Simulation summary

Ga$_3$AlSbAs$_3$ in P3m1 by optB88-vdW => bulk modulus B$_0$ 56 GPa
In$_2$B$_4$As$_3$Bi$_3$ in P3m1 by GGA-PBEsol => shear modulus (VRH average) 40.16 GPa, Young's modulus E in the Hill approximation 101.4 GPa, elastic modulus C$_{11}$ 124.4 GPa, elastic modulus C$_{12}$ 40.30 GPa, elastic modulus C$_{13}$ 37.25 GPa, elastic modulus C$_{33}$ 164.7 GPa
Sc$_3$CoIn$_2$ in P4/mmm by r²SCAN => V/N 20.1 A^3/atom
Nb$_3$Mn$_2$Pd in P4/mmm by HSE06 => average DOS within approximately ±0.2 eV of the Fermi level 0.499 states/eV per atom
Ti3Zn2Al in Cmmm by SOGGA => theoretical band-gap energy 0.00 eV
AgHg2BSe4 in I-4 by LDA => shear modulus (VRH average) 19.41 GPa, Young's modulus E in the Hill approximation 53.30 GPa, elastic modulus C$_{11}$ 87.46 GPa, elastic modulus C$_{12}$ 61.27 GPa, elastic modulus C$_{13}$ 61.46 GPa, elastic modulus C$_{33}$ 85.34 GPa
Tl$_2$CaGeS$_4$ in I-42m by r²SCAN (remark: without LO-TO splitting) => ω$_{max}$(Γ) 366 cm^-1
PbGe$_7$ in P-4m2 by GFN1-xTB (tight binding) => wavenumber of the lowest-lying optical phonon at the Brillouin zone centre (negative if imaginary) 28.93 cm^-1